Task: estimate the r2SCAN-D4//rev-vdW-DF2 result for the sublimation Ta2Br10(s) → Ta2Br10(g) (molecular crystal, space group C2/m, 3 formula units per primitive cell) (remark: the same calculation in rev-vdW-DF2 missed its lab check on differences between like compounds).
Answer: sublimation energy excluding zero-point and thermal contributions 114.7 kJ mol⁻¹, Δ<sub>sub</sub>H at 298 K 109.7 kJ mol⁻¹ and D4 dispersion contribution to the static sublimation energy 74.3 kJ mol⁻¹

Q: What does rev-vdW-DF2 give for solid Ga(py)I3 (molecular crystal, space group P-1, 2 formula units per primitive cell) (remark: this method missed its lab check on differences between like compounds; this functional's sublimation energies depend on the pseudopotentials)?
A: The sublimation energy excluding zero-point and thermal contributions is 120.9 kJ mol⁻¹, the Δ<sub>sub</sub>H at 298 K is 115.7 kJ mol⁻¹, the E<sub>coh</sub> (relative to isolated molecules at the in-crystal geometry) is 124.1 kJ mol⁻¹ and the ΔE<sub>intra</sub> (crystal conformation → relaxed gas-phase conformation) is -3.2 kJ mol⁻¹.

Q: What does rev-vdW-DF2 give for the sublimation Ta4Cl16F4(s) → Ta4Cl16F4(g) (molecular crystal, space group I-4, 1 formula unit per primitive cell) (remark: this method missed its lab check on differences between like compounds; this functional's sublimation energies depend on the pseudopotentials)?
A: The sublimation energy excluding zero-point and thermal contributions is 147.2 kJ mol⁻¹, the Δ<sub>sub</sub>H at 298 K is 142.2 kJ mol⁻¹, the E<sub>coh</sub> (relative to isolated molecules at the in-crystal geometry) is 152.0 kJ mol⁻¹ and the ΔE<sub>intra</sub> (crystal conformation → relaxed gas-phase conformation) is -4.7 kJ mol⁻¹.

Q: What does PBE0-D4//rev-vdW-DF2 give for solid Sn(S2CNEt2)2(Me)2 (molecular crystal, space group C2/c, 6 formula units per primitive cell) (remark: the same calculation in rev-vdW-DF2 missed its lab check on differences between like compounds)?
A: The sublimation energy excluding zero-point and thermal contributions is 132.9 kJ mol⁻¹, the Δ<sub>sub</sub>H at 298 K is 129.3 kJ mol⁻¹ and the D4 dispersion contribution to the static sublimation energy is 148.9 kJ mol⁻¹.

Task: estimate the PBE0-D4//rev-vdW-DF2 result for solid Hf(C11H19O4)2(OtBu)2 (C11H19O4 has SMILES CC(C)(C)OC(=O)C=C([O-])OC(C)(C)C) (molecular crystal, space group P-1, 4 formula units per primitive cell, hypothetical packing copied from the Zr analogue, an ordered model of a disordered crystal) (remark: the same calculation in rev-vdW-DF2 missed its lab check on differences between like compounds).
Answer: sublimation energy excluding zero-point and thermal contributions 131.3 kJ mol⁻¹, ΔH<sub>subl</sub> at 298 K (est., static energy less 2RT) 126.4 kJ mol⁻¹ and D4 dispersion contribution to the static sublimation energy 155.0 kJ mol⁻¹

Task: estimate the r2SCAN+rVV10//rev-vdW-DF2 result for solid Ti(C14H25N2)2(NMe2)2 (C14H25N2 has SMILES CC(=NC1CCCCC1)[N-]C1CCCCC1) (molecular crystal, space group P21, 2 formula units per primitive cell) (remark: the same calculation in rev-vdW-DF2 missed its lab check on differences between like compounds).
Answer: sublimation energy excluding zero-point and thermal contributions 175.7 kJ mol⁻¹ and ΔH<sub>subl</sub> at 298 K (est., static energy less 2RT) 170.7 kJ mol⁻¹

Q: What does r2SCAN-D4//rev-vdW-DF2 give for the sublimation Ga2(C7H8NO)2(Me)4(s) → Ga2(C7H8NO)2(Me)4(g) (C7H8NO has SMILES CC([O-])c1ccccn1) (molecular crystal, space group P2/c, 2 formula units per primitive cell) (remark: the same calculation in rev-vdW-DF2 missed its lab check on differences between like compounds)?
A: The sublimation energy excluding zero-point and thermal contributions is 146.4 kJ mol⁻¹, the ΔH<sub>subl</sub> at 298 K (est., static energy less 2RT) is 141.5 kJ mol⁻¹ and the D4 dispersion contribution to the static sublimation energy is 95.0 kJ mol⁻¹.

Task: estimate the PBE0-D4//rev-vdW-DF2 result for solid Mg(C13H25N2)2 (C13H25N2 has SMILES CC(=CC(C)=NC(C)(C)C)[N-]C(C)(C)C) (molecular crystal, space group P21/c, 4 formula units per primitive cell) (remark: the same calculation in rev-vdW-DF2 missed its lab check on differences between like compounds).
Answer: sublimation energy excluding zero-point and thermal contributions 121.2 kJ mol⁻¹, ΔH<sub>subl</sub> at 298 K (est., static energy less 2RT) 116.2 kJ mol⁻¹ and D4 dispersion contribution to the static sublimation energy 143.1 kJ mol⁻¹

Task: estimate the r2SCAN+rVV10//rev-vdW-DF2 result for the sublimation 1/3 In3(C2H6Sb)3(Me)6(s) → InC4H12Sb(g) (C2H6Sb has SMILES [CH3][Sb-][CH3]) (molecular crystal, space group P21/c, 4 formula units per primitive cell) (remark: the same calculation in rev-vdW-DF2 missed its lab check on differences between like compounds).
Answer: sublimation energy excluding zero-point and thermal contributions 144.7 kJ mol⁻¹ and Δ<sub>sub</sub>H at 298 K 137.6 kJ mol⁻¹

Task: estimate the rev-vdW-DF2 result for solid Rh(hfac)3 (molecular crystal, space group P21/c, 4 formula units per primitive cell, hypothetical packing copied from the Cr analogue) (remark: this method missed its lab check on differences between like compounds; this functional's sublimation energies depend on the pseudopotentials).
Answer: sublimation energy excluding zero-point and thermal contributions 121.1 kJ mol⁻¹, ΔH<sub>subl</sub> at 298 K (est., static energy less 2RT) 116.2 kJ mol⁻¹, E<sub>coh</sub> (relative to isolated molecules at the in-crystal geometry) 127.6 kJ mol⁻¹ and ΔE<sub>intra</sub> (crystal conformation → relaxed gas-phase conformation) -6.4 kJ mol⁻¹

Task: estimate the rev-vdW-DF2 result for the sublimation Sb2Cl10(s) → Sb2Cl10(g) (SMILES [Cl][Sb-]1([Cl])([Cl])([Cl])[Cl+][Sb-]([Cl])([Cl])([Cl])([Cl])[Cl+]1) (molecular crystal, space group P21/c, 4 formula units per primitive cell) (remark: this method missed its lab check on differences between like compounds; this functional's sublimation energies depend on the pseudopotentials).
Answer: sublimation energy excluding zero-point and thermal contributions 121.5 kJ mol⁻¹, Δ<sub>sub</sub>H at 298 K 116.5 kJ mol⁻¹, E<sub>coh</sub> (relative to isolated molecules at the in-crystal geometry) 122.1 kJ mol⁻¹ and ΔE<sub>intra</sub> (crystal conformation → relaxed gas-phase conformation) -0.7 kJ mol⁻¹

Q: What does r2SCAN+rVV10//rev-vdW-DF2 give for the sublimation 1/2 Cu2(C9H18N2)2(OtBu)2(s) → CuC13H27N2O(g) (C9H18N2 has SMILES CC(C)N1[C-]=[N+](C(C)C)CC1) (molecular crystal, space group P21/c, 2 formula units per primitive cell) (remark: the same calculation in rev-vdW-DF2 missed its lab check on differences between like compounds)?
A: The sublimation energy excluding zero-point and thermal contributions is 153.7 kJ mol⁻¹ and the ΔH<sub>subl</sub> at 298 K (est., static energy less 2RT) is 148.8 kJ mol⁻¹.

Task: estimate the rev-vdW-DF2 result for solid C10H30O3Si7 (SMILES C[Si]12O[Si]3(C)[Si](C)(C)[Si](C)(O1)[Si](C)(C)[Si](C)(O2)[Si]3(C)C) (molecular crystal, space group C2/m, 2 formula units per primitive cell) (remark: this method missed its lab check on differences between like compounds; this functional's sublimation energies depend on the pseudopotentials).
Answer: sublimation energy excluding zero-point and thermal contributions 116.3 kJ mol⁻¹, ΔH<sub>subl</sub> at 298 K (est., static energy less 2RT) 111.4 kJ mol⁻¹, E<sub>coh</sub> (relative to isolated molecules at the in-crystal geometry) 121.8 kJ mol⁻¹ and ΔE<sub>intra</sub> (crystal conformation → relaxed gas-phase conformation) -5.5 kJ mol⁻¹

Q: What does rev-vdW-DF2 give for solid Zr(C8H14NO2)2(OiPr)2 (C8H14NO2 has SMILES CCN(CC)C(=O)C=C(C)[O-]) (molecular crystal, space group P21/c, 4 formula units per primitive cell) (remark: this method missed its lab check on differences between like compounds; this functional's sublimation energies depend on the pseudopotentials)?
A: The sublimation energy excluding zero-point and thermal contributions is 176.7 kJ mol⁻¹, the ΔH<sub>subl</sub> at 298 K (est., static energy less 2RT) is 171.7 kJ mol⁻¹, the E<sub>coh</sub> (relative to isolated molecules at the in-crystal geometry) is 194.3 kJ mol⁻¹ and the ΔE<sub>intra</sub> (crystal conformation → relaxed gas-phase conformation) is -17.6 kJ mol⁻¹.

Q: What does rev-vdW-DF2 give for solid Ge2H6S (SMILES [GeH3][S][GeH3]) (molecular crystal, space group Pbcn, 8 formula units per primitive cell, hypothetical packing copied from the Si analogue) (remark: this method missed its lab check on differences between like compounds; this functional's sublimation energies depend on the pseudopotentials)?
A: The sublimation energy excluding zero-point and thermal contributions is 57.5 kJ mol⁻¹, the Δ<sub>sub</sub>H at 298 K is 52.3 kJ mol⁻¹, the E<sub>coh</sub> (relative to isolated molecules at the in-crystal geometry) is 59.7 kJ mol⁻¹ and the ΔE<sub>intra</sub> (crystal conformation → relaxed gas-phase conformation) is -2.2 kJ mol⁻¹.

Task: estimate the r2SCAN-D4//rev-vdW-DF2 result for solid Zr(C16H20)(BH4)2 (C16H20 has SMILES CC(C)(c1ccc[cH-]1)C(C)(C)c1ccc[cH-]1) (molecular crystal, space group P-1, 2 formula units per primitive cell) (remark: the same calculation in rev-vdW-DF2 missed its lab check on differences between like compounds).
Answer: sublimation energy excluding zero-point and thermal contributions 113.6 kJ mol⁻¹, ΔH<sub>subl</sub> at 298 K (est., static energy less 2RT) 108.6 kJ mol⁻¹ and D4 dispersion contribution to the static sublimation energy 65.2 kJ mol⁻¹

Q: What does PBE0-D4//rev-vdW-DF2 give for the sublimation Ga2(C2H6NO)2(Me)4(s) → Ga2(C2H6NO)2(Me)4(g) (C2H6NO has SMILES CN(C)[O-]) (molecular crystal, space group P21/c, 2 formula units per primitive cell) (remark: the same calculation in rev-vdW-DF2 missed its lab check on differences between like compounds)?
A: The sublimation energy excluding zero-point and thermal contributions is 100.9 kJ mol⁻¹, the Δ<sub>sub</sub>H at 298 K is 95.8 kJ mol⁻¹ and the D4 dispersion contribution to the static sublimation energy is 102.4 kJ mol⁻¹.

Task: estimate the rev-vdW-DF2 result for the sublimation Ti2(C4H11N)4(NtBu)2Cl4(s) → Ti2(C4H11N)4(NtBu)2Cl4(g) (C4H11N has SMILES CC(C)(C)N) (molecular crystal, space group P21/c, 2 formula units per primitive cell) (remark: this method missed its lab check on differences between like compounds; this functional's sublimation energies depend on the pseudopotentials).
Answer: sublimation energy excluding zero-point and thermal contributions 216.4 kJ mol⁻¹, ΔH<sub>subl</sub> at 298 K (est., static energy less 2RT) 211.5 kJ mol⁻¹, E<sub>coh</sub> (relative to isolated molecules at the in-crystal geometry) 228.9 kJ mol⁻¹ and ΔE<sub>intra</sub> (crystal conformation → relaxed gas-phase conformation) -12.5 kJ mol⁻¹